DFT results

PBEsol on HSE06 geometries run on zinc-blende GaAs [F-43m], As on Ga's site next to a vacancy of Ga, charge 0, spin 1/2, about C1 symmetry, nucleus: As with 4 Ga at 2.45 to 2.47 Å, 4.05 Å from the atom with the most spin (remark: probably depends on the cell's size; rough, as it's sensitive to the k-mesh) finished: eQV_zz/h at the ⁷⁵As nucleus = 7.17 MHz